DFT results

Calculations on RbLiO (rubidium lithium oxide) (#62) with r2SCAN meta-GGA yield a m*h,b of 7.9 m₀, a hole mass parallel to the c-axis of 19 m₀ and a hole eff. mass (a direction) of 23 m₀. Calculations on intermetallic FrNaIn2Bi2 (#164) with HSE06 hybrid DFT yield a calculated energy gap of 0.00 eV. Calculations on CaSn(CO3)2 (#148) with r2SCAN meta-GGA yield a bulk modulus of elasticity of 72.6 GPa. Calculations on Ni7Pt4 (P-1) with r2SCAN meta-GGA yield a N(EF) with SOC of 0.96 per eV per atom and an E_coh (SOC) of 4.85 eV/atom.